Computed values

| formula | space group | functional | calculated bandgap energy [eV] |
|---|---|---|---|
| orthorhombic Ti6O2N | Pnnm | HSE | 0.0 |
| La4BBrCl4 | C2/m | HSE | 0.0 |
| monoclinic CaVF4 | C2/c | HSE | 3.6 |
| orthorhombic SrPd4Pt | Cmmm | r²SCAN | 0.0 |
| cubic TiIr2Be | Fm-3m | HSE | 0.3 |
| monoclinic K3BiCl6 | P21/c | HSE | 5.2 |
| PuHBr4 | P-1 | r2SCAN+rVV10 | 0.8 |
| NaBiCd2F8 | I4/mmm | HSE | 5.6 |
| monoclinic NiRh6Cu | C2/m | r²SCAN | 0.0 |
| rhombohedral Ta4MoSe10 | R3m | HSE | 0.0 |
| CeThNi2Ge2 | P-3m1 | HSE | 0.0 |
| monoclinic C6H4AgNO2 | P21/c | HSE | 3.4 |
| tetragonal CeCuNTe | P4/nmm | HSE | 0.8 |
| orthorhombic BaMgTaN3 | Cmcm | HSE | 2.6 |
| orthorhombic K2Fe2O(AsO4)2 | Pnma | HSE | 2.9 |
| monoclinic CuIrF6 | C2/c | HSE | 2.0 |